- Al1 Cu4 Ti2 W1 (100) surface (P21/m), 11.6 Å thick film: r2SCAN meta-GGA density of states N(E) averaged over approximately E_F ± 0.2 eV 0.823 states/eV per atom
- Ru1 Ti3 (110) surface (P4/mmm), 8.6 Å thick film: GGA-PBEsol density of states N(E) averaged over approximately E_F ± 0.2 eV 0.999 states/eV per atom